Q: What does r2SCAN+D3(BJ) give for ordered GaSe₀.₅S₀.₅ (P1, no. 1)?
A: The highest phonon frequency at q = 0 for the cell used in the calculation is 343.0 1/cm and the mixing energy relative to GaS and GaSe in the R-3m structure is 3.869 meV atom⁻¹.

Task: estimate the HSE06 hybrid DFT result for Ga₂KRbTe₄ (I422, no. 97).
Answer: highest phonon frequency at q = 0 for the cell used in the calculation 229.4 1/cm, mixing energy relative to RbGaTe₂ and KGaTe₂ in the I4/mcm structure 2.143 meV atom⁻¹ and directional harmonic mean hole mass ⟨1/m_h*⟩⁻¹ 0.615 m0

Task: estimate the SevenNet-l3i5 (machine-learned potential) result for AlCGaO (Pmm2, no. 25).
Answer: highest phonon frequency at q = 0 for the cell used in the calculation 734.0 1/cm and mixing energy relative to Al₂CO and Ga₂CO in the P-4m2 structure -10.23 meV atom⁻¹

Task: estimate the r2SCAN meta-GGA result for GaVO₄ (gallium vanadate) (C2/m, no. 12).
Answer: highest phonon frequency at q = 0 for the cell used in the calculation 964.3 1/cm

Q: What does HSE06 hybrid DFT give for C₅GeSi₆ (P31m, no. 157)?
A: The highest phonon frequency at q = 0 for the cell used in the calculation is 828.2 1/cm and the mixing energy relative to SiC and SiGe in the P63mc structure is 231.7 meV atom⁻¹.

Q: What does r2SCAN meta-GGA give for Ba3WO6 (R-3)?
A: The highest phonon frequency at q = 0 for the cell used in the calculation is 766.7 1/cm.

Q: What does DFT (PBEsol) give for OsAlCl6 (R-3m) (on the lattice of OsTlCl6)?
A: The highest phonon frequency at q = 0 for the cell used in the calculation is 401.8 1/cm and the largest on-site spin moment is 1.567 μ_B.

Task: estimate the PET-OMat-S (machine-learned potential) result for Nb4Co3Ir5 (P2/m).
Answer: highest phonon frequency at q = 0 for the cell used in the calculation 333.9 1/cm

Q: What does r2SCAN+D3(BJ)-ATM give for BiKLaRbSe₄ (P2/m, no. 10)?
A: The highest phonon frequency at q = 0 for the cell used in the calculation is 170.1 1/cm.

Task: estimate the HSE06 hybrid DFT result for Br₂Cl₄Cs₂Hf (I4/mmm, no. 139).
Answer: highest phonon frequency at q = 0 for the cell used in the calculation 307.8 1/cm

Task: estimate the r2SCAN meta-GGA result for BaO₆RaSnZr (F-43m, no. 216).
Answer: highest phonon frequency at q = 0 for the cell used in the calculation 754.0 1/cm and mixing energy relative to Ra₂ZrSnO₆ and Ba₂ZrSnO₆ in the Fm-3m structure 1.711 meV atom⁻¹

Q: What does r2SCAN meta-GGA give for Cd₂MgSeTe₂ (Imm2, no. 44)?
A: The highest phonon frequency at q = 0 for the cell used in the calculation is 265.5 1/cm.

Task: estimate the HSE06 hybrid DFT result for In₃PSe₄Zn (P1, no. 1).
Answer: highest phonon frequency at q = 0 for the cell used in the calculation 333.2 1/cm

Q: What does r2SCAN meta-GGA give for LaScV2O8 (I-4m2)?
A: The highest phonon frequency at q = 0 for the cell used in the calculation is 929.3 1/cm and the mixing energy relative to LaVO₄ and ScVO₄ in the I41/amd structure is 62.72 meV atom⁻¹.

Q: What does r2SCAN meta-GGA give for Ge₂Ru₆SnZr₃ (Immm, no. 71)?
A: The highest phonon frequency at q = 0 for the cell used in the calculation is 255.9 1/cm and the mixing energy relative to ZrRu₂Sn and ZrRu₂Ge in the Fm-3m structure is 11.39 meV atom⁻¹.

Q: What does MACE-MPA-0 (machine-learned potential) give for MoV₂Zn (Immm, no. 71)?
A: The highest phonon frequency at q = 0 for the cell used in the calculation is 195.9 1/cm.

Q: What does MACE-MPA-0 (machine-learned potential) give for AlAuHf (Amm2, no. 38)?
A: The highest phonon frequency at q = 0 for the cell used in the calculation is 341.6 1/cm.

Q: What does DFT (PBEsol) give for AgBi₂O₆P (P2/m, no. 10)?
A: The highest phonon frequency at q = 0 for the cell used in the calculation is 591.9 1/cm.

Q: What does PET-OMat-S (machine-learned potential) give for PdSi₂Zr₂ (C2/m, no. 12)?
A: The highest phonon frequency at q = 0 for the cell used in the calculation is 417.5 1/cm.

Q: What does HSE06 hybrid DFT give for Ag₂LiNbSSe₃ (Cm, no. 8)?
A: The highest phonon frequency at q = 0 for the cell used in the calculation is 429.5 1/cm and the mixing energy relative to LiAg₂NbSe₄ and LiAg₂NbS₄ in the P-42m structure is -1.591 meV atom⁻¹.

Q: What does DFT (PBEsol) give for Cs3La3Te5S (Cm)?
A: The highest phonon frequency at q = 0 for the cell used in the calculation is 189.1 1/cm and the mixing energy relative to CsLaTe₂ and CsLaS₂ in the R3m structure is 8.696 meV atom⁻¹.

Q: What does optPBE-vdW give for BaF₆NbTa (P312, no. 149)?
A: The highest phonon frequency at q = 0 for the cell used in the calculation is 485.4 1/cm and the mixing energy relative to BaTa₂F₆ and BaNb₂F₆ in the P-31m structure is -1.956 meV atom⁻¹.

Task: estimate the r2SCAN meta-GGA result for MgNiO₂ (P4/mmm, no. 123).
Answer: highest phonon frequency at q = 0 for the cell used in the calculation 577.6 1/cm and largest on-site spin moment 1.701 μ_B

Q: What does r2SCAN meta-GGA give for Cs2KInBr3Cl (Pm)?
A: The highest phonon frequency at q = 0 for the cell used in the calculation is 119.7 1/cm and the mixing energy relative to Cs₂KInBr₄ and Cs₂KInCl₄ in the P2/m structure is 1.315 meV atom⁻¹.

Task: estimate the rigid-ion Morse (force field) result for ordered Si₀.₅Ge₀.₅O₂ (Cc, no. 9) (remark: doubtful).
Answer: highest phonon frequency at q = 0 for the cell used in the calculation 1111 1/cm

Task: estimate the DFT (PBEsol) result for SiC (C2/m).
Answer: highest phonon frequency at q = 0 for the cell used in the calculation 948.4 1/cm

Task: estimate the PET-OMAD-S (machine-learned potential) result for LaMo₂N₆Y (Pm, no. 6).
Answer: highest phonon frequency at q = 0 for the cell used in the calculation 908.9 1/cm

Q: What does HSE06 hybrid DFT give for AgGa₄InS₂Se₄Te₂ (P2, no. 3)?
A: The highest phonon frequency at q = 0 for the cell used in the calculation is 321.9 1/cm and the mixing energy relative to AgInGa₄S₄Se₄ and AgInGa₄Te₄Se₄ in the P-42m structure is -1.301 meV atom⁻¹.

Task: estimate the r2SCAN meta-GGA result for OSe₅W₂ (I4/mmm, no. 139).
Answer: highest phonon frequency at q = 0 for the cell used in the calculation 554.1 1/cm

Q: What does r2SCAN+D3(BJ) give for Au2P2SeS3 (Cm)?
A: The highest phonon frequency at q = 0 for the cell used in the calculation is 578.9 1/cm.

Q: What does PET-OMAD-S (machine-learned potential) give for CoTaTi (Ima2, no. 46)?
A: The highest phonon frequency at q = 0 for the cell used in the calculation is 272.3 1/cm and the mixing energy relative to Ta₂Co and Ti₂Co in the I4/mcm structure is 16.91 meV atom⁻¹.

Q: What does r2SCAN meta-GGA give for Au₂Ba₂Na₂Se₃Te (P1, no. 1)?
A: The highest phonon frequency at q = 0 for the cell used in the calculation is 231.2 1/cm and the mixing energy relative to NaAuBaSe₂ and NaAuBaTe₂ in the P2/c structure is 5.815 meV atom⁻¹.